Calculated properties

Cd substituting for Re in ReRu3 (P63/mmc) (1 in 6) was studied in rev-vdW-DF2 (remark: doubtful: it includes the strain energy of another functional's geometry), where its energy of substitution equals 2.31 eV.
Bi substituting for Te in Hg2STe (R3m) (1 in 7) was studied in PET-OMAD-S (machine-learned potential), where its energy of substitution equals 1.01 eV.
As substituting for Te (site 3 of 6) in a sheet of Bi3SbTe6 (1 in 12) was studied in PBE, where its energy of substitution equals 1.27 eV.
In substituting for Ge in Sn2HfGeN4 (Cm) (1 in 4) was studied in AM05 (remark: doubtful: it includes the strain energy of another functional's geometry), where its energy of substitution equals 1.36 eV.
Within SevenNet-l3i5 (machine-learned potential), P substituting for Ge (site 1 of 3) in SiGe (P3m1) (1 in 12) is found to have an energy of substitution of 0.08 eV.
Within PBE, Ti$_{\mathrm{Nb}}$ in NbTaNaKO$_{6}$ (Pmmm) (1 in 4) (remark: doubtful: it includes the strain energy of another functional's geometry) is found to have an energy of substitution of 1.07 eV.
Sb substituting for Sn in rock-salt SnSe (Fm-3m) (1 in 16) was studied in PBEsol, where its energy of substitution equals 0.78 eV.
Sb substituting for Sn (next to 4 Ge) in Sn2SiGe3 (P3m1) (1 in 8) was studied in PBE, where its energy of substitution equals 0.41 eV.
In substituting for Cd in CdZn3Se4 (P-43m) (1 in 4) was studied in LDA (remark: doubtful: it includes the strain energy of another functional's geometry), where its energy of substitution equals 0.89 eV.
Within PBEsol, Bi$_{\mathrm{Ge}}$ in GeSiO$_{4}$ (C222$_{1}$) (1 in 4) is found to have an energy of substitution of 3.44 eV.
Within PBEsol, La$_{\mathrm{Y}}$ in rocksalt yttrium antimonide (Fm-3m) (1 in 16) is found to have an energy of substitution of 0.01 eV.
Cd$_{\mathrm{V}}$ in Al$_{3}$VO$_{6}$ (R3) (1 in 4) was studied in vdW-DF-C09 (remark: doubtful: it includes the strain energy of another functional's geometry), where its energy of substitution equals 2.65 eV.
Within PBEsol, As$_{\mathrm{S}}$ in zinc sulphide (R3m) (under -1% of biaxial strain in the (111) plane, 1 in 16) is found to have an energy of substitution of 2.69 eV.
Within r²SCAN+D3(BJ), Zn$_{\mathrm{Ga}}$ (site 1 of 2) in Ga$_{2}$InP$_{3}$ (P3m1) (1 in 8) (remark: doubtful: it includes the strain energy of another functional's geometry) is found to have an energy of substitution of 0.98 eV.
Within r²SCAN+SOC, Sb$_{\mathrm{Ge}}$ (next to 1 Pb and 3 Si) in PbSiGe$_{2}$ (R3m) (1 in 14) (remark: doubtful: it includes the strain energy of another functional's geometry) is found to have an energy of substitution of 0.39 eV.
Sr$_{\mathrm{Ca}}$ in calcium disilicide (C2/m) (1 in 12) was studied in PET-OMat-S (machine-learned potential), where its energy of substitution equals 0.27 eV.